r2SCAN with hybrid band edges gives amorphous Al0.7B0.3O1.5 on GaN (remark: a learned potential made the glass; this method failed a lab check: barrier for electrons) a CBO (barrier for electrons) of 3.35 eV. r2SCAN+rVV10 with HSE06 band edges gives I-42d CuGaS2(101) on P-4m2 InGaP2(100) [zincblende (110)] a valence band step from the substrate to the film of -0.299 eV and a conduction band step from the substrate to the film of 0.104 eV.